{"compound": "amorphous indium-zinc oxide (2:1 In:Zn)", "system": "O atom (bonded to 2 In and 1 Zn; 3.24 Å from the defect) at two interstitial H from a split H2 (charge 0; as one H on metal and a hydroxyl; the metals nearest to either H are Zn at 1.8 Å, In at 2.0 Å, Zn at 2.5 Å, In at 2.6 Å and In at 2.6 Å)", "method": "r2SCAN", "remark": "such values missed their lab check; a learned potential made the glass", "electric quadrupole coupling constant C_Q of the O-17 nucleus [MHz]": 4.79, "quadrupolar asymmetry parameter ηQ": 0.66}
{"compound": "bare Pt(111)", "system": "ordered monolayer of the alcohol C18H38O (R-OH → RO* + ½ H2, R = octadecyl), 5 molecules per nm², 1 per cell", "method": "rev-vdW-DF2", "remark": "this kind of calculation missed its lab check", "monolayer thickness (top atom of the uncoated surface to top atom of the molecules, excluding H) [Å]": 21.0}
{"compound": "an extra B atom in amorphous Ta4N5", "system": "in one cell, at the most stable site, with nearby atoms N 1.46, Ta 2.15, Ta 2.22, Ta 2.29, Ta 2.30 Å away, without zero-point energy", "method": "RPBE on rescaled r²SCAN geometries", "remark": "not checked against measurements; a learned potential made the glass", "solution energy per atom at the lowest-energy site, referenced to α-rhombohedral B [eV]": -0.57}
{"compound": "diamond cubic Si", "space_group": "Fd-3m", "system": "Se on Si's site next to interstitial Ni, charge +1, spin 1/2, about Cs symmetry, nucleus: Si with 3 Si at 2.33 to 2.34 Å and 1 Se at 2.49 Å, with the most spin", "method": "HSE06", "remark": "probably depends on the cell's size; the isotropic part lacks core polarization", "²⁹Si principal hyperfine coupling constant (smallest in magnitude) [MHz]": -14.1, "intermediate-magnitude principal value of the ²⁹Si hyperfine tensor [MHz]": -14.6, "²⁹Si principal hyperfine coupling constant of largest magnitude [MHz]": -59.7}
{"compound": "Si3H8 adsorbed on Ru/Si-terminated CsCl-type RuSi(110) precovered with 6.2 CO per nm²", "system": "surface cell area 0.97 nm²", "method": "rev-vdW-DF2", "remark": "it may split as it lands", "net Bader charge of the adsorbate [e]": 0.16, "Δφ on adsorption [eV]": -0.60, "maximum harmonic vibrational wavenumber of the adsorbate [cm^-1]": 2189}
{"compound": "CoSi2(111) with an Si-Co-Si surface trilayer, originally bare, with an adsorbed Br density of 3.6 atoms nm⁻²", "system": "reaction HBr(g) → Br(surface) + 1/2 H2(g), 1.10 nm² surface cell", "method": "RPBE//r²SCAN+rVV10", "remark": "not checked against measurements", "cumulative average reaction energy up to this coverage, starting from zero [eV]": -0.71}
{"compound": "single Au adatom at a close-packed step on the Ta(110) surface", "method": "transition-state theory on RPBE with PBEsol's prefactor", "remark": "the same calculation in r2SCAN+rVV10 missed its lab check on barriers; the prefactor is assumed, and may be tenfold off", "step-edge exchange rate per path for adatom descent at 25 °C [s⁻¹]": 1.3e-05, "step-edge exchange rate per path for adatom descent at 100 °C [s⁻¹]": 0.032, "step-edge exchange rate per path for adatom descent at 250 °C [s⁻¹]": 220, "step-edge exchange rate per path for adatom descent at 400 °C [s⁻¹]": 31000}
{"compound": "ferroelectric orthorhombic HfO2", "system": "nitrogen substituting for oxygen paired with the hydrogen interstitial, charge +1, spin 1/2, on the O site with 3 Hf at a mean 2.10 Å, about C1 symmetry, nucleus: O with 3 Hf at 2.08 to 2.18 Å, 1 H at 2.31 Å and 1 N at 2.37 Å, 2.37 Å from the atom with the most spin", "method": "HSE06", "remark": "this charge is never the stable one; the electron may be partly the host's own", "isotropic ¹⁷O HFCC [MHz]": -46.7, "electron–nuclear dipolar coupling constant T for ¹⁷O (A∥ = A_iso + 2T) [MHz]": -36.0, "e²qQ/h for ¹⁷O [MHz]": -2.13, "electric field gradient asymmetry parameter": 0.36, "atomic spin population (Voronoi partitioning) [electrons]": 0.216, "s contribution to the site's PAW-sphere spin magnetisation [electrons]": 0.007}
{"compound": "INT3 species formed when water cleaves the Si-O bond of the SiO2 cluster model Si(OSiH3)F2-OSiH3 in aqueous solution", "system": "2 further explicit waters, in pure water, associative path; at this point: adduct", "method": "B3LYP-D4/C-PCM", "Si–O_LG distance (LG: leaving group) [Å]": 1.877}
{"compound": "zinc-blende InP", "space_group": "F-43m", "system": "nitrogen substituting for phosphorus paired with a vacancy on the phosphorus sublattice, charge 0, spin 1/2, about C1 symmetry, nucleus: P with 4 In at 2.54 to 2.64 Å, 2.64 Å from the atom with the most spin, mean of 2 alike", "method": "DD-PBE0 on HSE06 geometries", "remark": "this charge is never the stable one", "atomic spin population (Voronoi partitioning) [electrons]": 0.067}
{"compound": "wurtzite GaN", "space_group": "P63mc", "system": "Zn on Ga's site next to interstitial Be, charge +1, Cs symmetry, local vibrational mode: the highest of 7", "method": "PBEsol at r²SCAN's lattice", "harmonic frequency ω [cm^-1]": 876}
{"compound": "polar orthorhombic (Pca21) Hf0.5Zr0.5O2 with Y on 6.25% of the cation sites and Ta on 6.25% of the cation sites", "system": "(001) film at -2% biaxial strain, one quasi-random Hf14Zr14Y2Ta2O64 cell, uniform polarization reversal with oxygen crossing the cation planes, through Pbcm", "method": "HSE06 on r²SCAN+rVV10 geometries", "calculated bandgap (at the transition state) [eV]": 5.18}
{"compound": "TaN(001)/a-Al2O3/TaN(001) stack", "system": "O atom (bonded to 3 Al at 1.74 to 1.79 Å; 4.7 Å into the amorphous Al2O3 from the electrode's outer plane) in a stack", "method": "LAK ΔSCF on r²SCAN geometries", "remark": "atoms' shifts narrowly missed their lab check; one small model of the interface; the stack has a lower, rebuilt form; the shift's zero is unsure by a few tenths of an eV", "ΔBE(O 1s) vs. the mean in amorphous Al2O3 at 3–5.5 Å from the metal [eV]": 0.37}
{"compound": "lone Pt ad-atom on Zn(0001)", "method": "RPBE", "remark": "the same calculation in r2SCAN+rVV10 missed its lab check on barriers; the adatom is metastable, as it's lower once it enters or rearranges the surface", "Ea for hopping along the fast-diffusion direction [eV]": 0.166}
{"compound": "O on As's site near the interface of Al2O3 on As-terminated In0.5Ga0.5As(001)", "system": "4.4 Å into the In0.5Ga0.5As from interface 1, the upper As-terminated (001) face of In0.5Ga0.5As against Al2O3, at a site bonded to 2 Ga + 2 In", "method": "HSE06", "remark": "one site in one model; one charge is only metastable; this method missed its lab check", "E(+1/0) − EV, with EV of In0.5Ga0.5As [eV]": 0.68, "thermodynamic transition level (+1/0), energy below the conduction band edge of In0.5Ga0.5As [eV]": -0.16, "thermodynamic charge-state transition energy (+1/0) measured from the valence band top of amorphous Al2O3 [eV]": 4.74, "E_CBM(a-Al2O3) − ε(+1/0) [eV]": 0.69}
{"compound": "wurtzite AlN", "system": "lithium substituting for aluminum paired with zinc substituting for aluminum, charge 0, spin 3/2, about Cs symmetry, nucleus: Al with 4 N at 1.87 to 1.89 Å, 1.89 Å from the atom with the most spin, mean of 2 alike, the lower in isotropic coupling's size of 2 such", "method": "PBEsol on HSE06 geometries", "remark": "the isotropic part lacks core polarization", "²⁷Al isotropic hyperfine coupling constant [MHz]": -6.46, "²⁷Al dipolar hyperfine coupling b (A∥ = a_iso + 2b) [MHz]": 0.31}
{"compound": "zinc-blende Si0.5Ge0.5", "system": "manganese substituting for silicon, an ordered alloy, charge -1, spin 2, about Cs symmetry, nucleus: Ge with 3 Si at 2.37 to 2.38 Å and 1 Mn at 2.46 Å, 2.46 Å from the atom with the most spin", "method": "r²SCAN on HSE06 geometries", "remark": "may be spin-contaminated; the isotropic part lacks core polarization", "isotropic hyperfine coupling A_iso of the ⁷³Ge nucleus [MHz]": 3.97, "⁷³Ge dipolar hyperfine constant T (A∥ = a_iso + 2T) [MHz]": -0.03}
{"compound": "HfSiO4 in non-crystalline form", "system": "reaction Hf-O + CH3OH → Hf-OCH3 + H-O of one molecule with one Hf-O bond, attack at the Hf of one HfO6 unit, 2.02 Å bond taken as typical, leaving O shared by 3 Hf at 113° and 147° to this bond", "method": "transition-state theory on r²SCAN+rVV10", "remark": "not checked against measurements; a learned potential made the glass; other bonds change too; includes the molecule's move from another atom, where it may react more easily; the attacked bond doesn't fully break; no tunnelling or back reaction", "log10 prefactor (s⁻¹, incl. ZPE term, 25 °C)": 14.4, "log10 prefactor (s⁻¹, incl. ZPE term, 400 °C)": 13.5, "log10 prefactor (s⁻¹, incl. ZPE term, 900 °C)": 13.3}
{"compound": "orthorhombic HfO2(100) on amorphous Al2O3", "system": "O atom (bonded to 3 Al at 1.76 to 1.87 Å; 4.9 Å into the amorphous Al2O3 from the interface) in a stack", "method": "r²SCAN ΔSCF on HSE06 geometries", "remark": "atoms' shifts narrowly missed their lab check; one small model of the interface", "ΔBE(O 1s) vs. the amorphous Al2O3 interior mean [eV]": -0.49}
{"compound": "amorphous oxide with a metal composition of In:Ga:Zn = 5:1:6", "system": "Zn atom (bonded to 4 O; 3.81 Å from the defect) at interstitial H (charge -1; as a hydroxyl; nearest metals Zn at 2.3 Å, Zn at 2.6 Å, In at 2.7 Å, In at 2.9 Å and In at 2.9 Å)", "method": "r2SCAN", "remark": "such values missed their lab check; a learned potential made the glass; it may ionize in a larger cell; metals trap two of the electrons, and in HSE06 such forms are almost never as stable as charge +1; includes a lasting rearrangement of the glass", "⁶⁷Zn C_Q [MHz]": 16.6, "quadrupolar asymmetry parameter ηQ": 0.69}
{"compound": "Hf/N-terminated HfN(100) with adsorbed C2H4", "method": "rev-vdW-DF2", "ΔE_ZPE upon adsorption [eV]": -0.03, "net Bader charge of the adsorbate [e]": -1.09, "ΔWF on adsorption, 1.03 nm² per adsorbate [eV]": 0.57, "maximum harmonic vibrational wavenumber of the adsorbate [cm^-1]": 2890}
{"compound": "As on Si's site near the interface of SiO2 on Si(001) (model 3)", "system": "1.6 Å into the amorphous SiO2 from interface 2, at a site bonded to 4 O, Fermi level at the VBM of Si, against grey As and Si", "method": "r2SCAN", "remark": "one site in one model; not checked against measurements", "defect formation energy in charge state 0 [eV]": 5.74, "defect formation energy in charge state -1 [eV]": 6.40}
{"compound": "aqueous conversion of [GeF2(H2O)] (trigonal pyramidal, singlet) to [GeF2(H2O)2] (seesaw, singlet)", "system": "balanced with H2O(l)", "method": "LC-ωPBE-D3(BJ)/SMD//B3LYP-D4 with no outer waters", "remark": "not checked against measurements", "standard-state Gibbs free energy change (25 °C) [kJ/mol]": 18.5}
{"compound": "W_2 on graphene", "system": "lowest total energy among the structures sampled, no cluster-surface reaction", "method": "r²SCAN+rVV10", "remark": "this method missed its lab check", "binding energy per atom relative to isolated adatoms (positive = bound) [eV]": 1.88, "reaction energy for cluster(N) → cluster(N−1) + isolated adatom, all adsorbed [eV]": 3.77, "energy per atom above the bulk-metal reference [eV]": 5.88, "energy released per atom on forming the adsorbed cluster from free gas-phase atoms (positive if exothermic) [eV]": 2.47}